1. ordered In0.4Ga0.6N [Imm2], neutral missing Ga atom (site 2 of 2), 30-site supercell: PBEsol total spin magnetic moment of the cell 2.969 μ_B, max. atomic spin moment ms 0.533 μ_B
2. Cs2PdF4 [P4/mmm], substitutional Ba on the Cs site, substituted fraction x = 1/8: PBEsol total spin magnetic moment of the cell 1 μ_B, max. atomic spin moment ms 0.159 μ_B
3. ordered Mg0.5Zn0.5O [Pmc2_1], substitutional P on the O site (next to 3 Mg and 1 Zn), substituted fraction x = 1/16: MS-PBEl total spin magnetic moment of the cell 1 μ_B, max. atomic spin moment ms 0.336 μ_B
4. Cu2ZnSnSe4 [I-42m], Zr substituting for Cu, 1 in 10: r2SCAN (remark: doubtful: the moment doesn't fit the electron count, so bands are partly filled on this k-mesh) total spin magnetic moment of the cell 0.560 μ_B, max. atomic spin moment ms 0.223 μ_B